{"compound": "CaAcF₅", "space_group": "P4/mmm, No. 123", "system": "ion: F, by: vacancy, directions: 3", "method": "r²SCAN (on a learned potential's structures, which DFT didn't relax again where its forces were small, with any size correction from that potential's own relaxations)", "activation barrier for fluorine vacancy migration in three dimensions [eV]": 0.55}